Calculated properties

indium phosphide (InP) (F4̄3m, cubic), Be_In substitutional defect at a 90° Shockley partial with P core, Burgers vector 1/6⟨112⟩, line along ⟨110⟩, glide plane (111), core structure: glide set, with the double-period reconstruction, one defect per 16.7 Å of line
functional: HSE06 on r²SCAN geometries
remark: not checked against measurements
most stable charge state (at the core, Fermi level at mid-gap): -1 e
most stable charge state (in the bulk, Fermi level at mid-gap): -1 e

silicon (Si) (Fd3̄m, cubic), Cl on an interstitial site at the Shockley partial with a 90° angle between Burgers vector and dislocation line, Burgers vector 1/6⟨112⟩, line along ⟨110⟩, glide plane (111), core structure: glide set, with the double-period reconstruction, one defect per 15.4 Å of line
functional: HSE06 on r²SCAN geometries
remark: not checked against measurements
most stable charge state (at the core, Fermi level at mid-gap): 1 e
most stable charge state (in the bulk, Fermi level at mid-gap): 1 e
transition level above the bulk valence band (+1/-1, at the core): 0.86 eV
transition level above the bulk valence band (+1/0, in the bulk): 1.10 eV

excess Ru atom in non-crystalline Zn₂SiO₄, Fermi level at mid-gap
functional: DD-PBE0 on r²SCAN geometries
remark: not checked against measurements; a learned potential made the glass
most stable charge state: 3 e

extra Ru atom in fluorosilicate glass (SiOF) with 7% F, Fermi level at mid-gap
functional: r²SCAN+rVV10 on r²SCAN geometries
remark: not checked against measurements; the glass is a bond-switching model
most stable charge state: 1 e